Calculations on F on O's site next to Si on Hf's site in HfO2 [Pca21] (charge 0, spin 1/2, on the O site with 3 Hf at a mean 2.10 Å, about C1 symmetry, nucleus: O with 3 Hf at 2.06 to 2.11 Å, 3.0 Å from the atom with the most spin) with r2SCAN on HSE06 geometries (remark: this charge is never the stable one; the electron may be partly the host's own) yield an e²qQ/h for ¹⁷O of 1.43 MHz and an integrated spin magnetization in the atom's Voronoi volume of 0.048 electrons.